Simulation summary

Crystal & Case & Functional & Remark & Long-range migration enthalpy Em from the ground-state site, q = +1 [eV] \\
\hline
H interstitial in amorphous In-W-O (In:W = 14:1) & 156-atom cell, configuration 5 & r²SCAN & a learned potential made the glass; the activation energy is too high, to judge by measurements on In-Ga-Zn oxides & 1.43 \\